First-principles data

HgCd2Te3 (mercury cadmium telluride) in Cmc21, orthorhombic; r2SCAN+rVV10 and r2SCAN; elastic modulus c11 60.5 GPa; elastic modulus c12 36.5 GPa; elastic modulus c13 29.3 GPa; elastic modulus c22 60.6 GPa; elastic modulus c23 29.4 GPa; elastic modulus c33 73.0 GPa
MgP2 (magnesium phosphide) in Pna21, orthorhombic; DFT-r2SCAN; elastic modulus c11 96.0 GPa; elastic modulus c12 43.2 GPa; elastic modulus c13 44.6 GPa; elastic modulus c22 81.5 GPa; elastic modulus c23 47.6 GPa; elastic modulus c33 81.6 GPa
Ag3SbS4 in I-42m, tetragonal; DFT-r2SCAN; elastic modulus c11 62.6 GPa; elastic modulus c12 49.9 GPa; elastic modulus c13 49.4 GPa; elastic modulus c33 63.9 GPa; elastic modulus c44 15.7 GPa; elastic modulus c66 18.8 GPa
LaInGeS4 in P21; r2SCAN+rVV10 and r2SCAN; elastic modulus c46 0.3 GPa
InGeWO6 in P42nm, tetragonal; r2SCAN+U and HSE06; elastic modulus c11 314 GPa; elastic modulus c12 198 GPa; elastic modulus c13 168 GPa; elastic modulus c33 449 GPa; elastic modulus c44 108 GPa; elastic modulus c66 209 GPa
tantalum oxide phosphate in Cc, monoclinic; DFT-r2SCAN; elastic modulus c44 31.0 GPa; elastic modulus c55 111 GPa; elastic modulus c66 65.7 GPa; elastic modulus c15 -75.5 GPa; elastic modulus c25 -0.4 GPa; elastic modulus c35 0.2 GPa
CuNiP2O7 in C2, monoclinic; r2SCAN+U and HSE06; elastic modulus c46 13.3 GPa
InAl2Sb3 (indium aluminum antimonide) in Cc, monoclinic; r2SCAN+rVV10 and r2SCAN; elastic modulus c11 97.1 GPa; elastic modulus c12 34.9 GPa; elastic modulus c13 28.9 GPa; elastic modulus c22 97.3 GPa; elastic modulus c23 29.0 GPa; elastic modulus c33 103 GPa